{"compound": "Hf3Bi2Te2", "space_group": "C2/m", "method": "r²SCAN+rVV10", "bare Drude plasma energy [eV]": 3.45, "minimum Drude plasma frequency over polarization directions [eV]": 1.24, "lowest plasmon excitation energy [eV]": 17.32, "α_s (opaque sample) [%]": 54, "visible light transmittance of a 10 nm film [%]": 34, "width of the hyperbolic region [eV]": 0.33}
{"compound": "Ag5Al2", "space_group": "C2/c", "method": "r²SCAN", "mean Bader charge on silver atoms [e]": -0.39, "mean Bader charge on aluminum atoms [e]": 0.97}
{"compound": "K3Na2ReO6", "space_group": "C2/m", "method": "r²SCAN shifted to the HSE06 gap", "zero-frequency electronic refractive index": 1.96, "ε_inf": 3.84, "index of refraction n for 589 nm light": 2.04, "birefringence in the long-wavelength limit": 0.012, "birefringence (λ = 589 nm)": 0.014, "Abbe number": 15}
{"compound": "LaHfIn6", "space_group": "P4/mmm", "method": "r²SCAN", "single-crystal elastic constant C11 [GPa]": 103, "single-crystal elastic constant C12 [GPa]": 48.7, "single-crystal elastic constant C13 [GPa]": 47.5, "single-crystal elastic constant C33 [GPa]": 104, "single-crystal elastic constant C44 [GPa]": 31.1, "single-crystal elastic constant C66 [GPa]": 26.7}
{"compound": "YFeNi2", "space_group": "R-3m", "method": "r²SCAN", "spontaneous magnetization [T]": 0.64, "electron spin polarisation at ε_F [%]": -11}
{"compound": "La2GaSi2", "space_group": "C2/m", "method": "r²SCAN", "principal component of the electric field gradient at the gallium site [×10²¹ V/m²]": -3.68, "EFG asymmetry parameter η at the Ga site": 0.67, "size of the Ga NMR quadrupolar coupling C_Q [MHz]": 15.2, "highest Ga NQR frequency [MHz]": 8.16}
{"compound": "BaPt3Ag2", "space_group": "P6/mmm", "method": "r²SCAN", "N_5d(E_F) of Ba in states/(eV·Ba atom)": 0.10, "N_5d(E_F) of Pt in states/(eV·Pt atom)": 0.34, "N_4d(E_F) of Ag in states/(eV·Ag atom)": 0.039}
{"compound": "C14H10O2", "space_group": "P-1", "method": "r²SCAN+rVV10", "effective mass of electrons [m_0]": 15.00}
{"compound": "LaMg2Ag2In2", "space_group": "R-3m", "method": "r²SCAN", "bare plasma frequency ω_pl [eV]": 4.69, "√⟨v_F²⟩ [×10⁵ m/s]": 6.48, "resistivity–mean free path product (ρλ) [×10⁻¹⁶ Ω m²]": 15.0, "minimum plasma frequency [eV]": 3.90, "plasma frequency along the direction where it is highest [eV]": 5.05, "product of resistivity and electron mean free path along the most favourable axis [×10⁻¹⁶ Ω m²]": 13.1}
{"compound": "Ba2Zn3Ga", "space_group": "Fmmm", "method": "r²SCAN", "single-crystal elastic constant C11 [GPa]": 49.3, "single-crystal elastic constant C12 [GPa]": 29.6, "single-crystal elastic constant C13 [GPa]": 21.8, "single-crystal elastic constant C22 [GPa]": 32.3, "single-crystal elastic constant C23 [GPa]": 33.2, "single-crystal elastic constant C33 [GPa]": 50.7}
{"compound": "ZrVPt6", "space_group": "P4/mmm", "method": "r²SCAN", "bare Drude plasma energy [eV]": 3.37, "α_s (opaque sample) [%]": 41, "visible light transmittance of a 10 nm film [%]": 12, "width of the hyperbolic region [eV]": 0.00, "interband ε_2 averaged over 800–2500 nm": 32}
{"compound": "Ti2Ni", "space_group": "Fd-3m", "method": "r²SCAN", "Ti 3d orbital occupancy per atom": 2.9, "E_F-referenced center of mass of the occupied Ti 3d partial DOS [eV]": -1.75, "Ni 3d orbital occupancy per atom": 8.8, "E_F-referenced center of mass of the occupied Ni 3d partial DOS [eV]": -2.65}